1. Hf(NEtMe)4 adsorbed on bare Ti(0001), not dissociated, surface concentration 0.64E14 cm-2: rev-vdW-DF2 (remark: at best metastable, as a reacted form is lower in r2SCAN+rVV10) shortest adsorbate–surface Hf–Ti distance 2.90 angstrom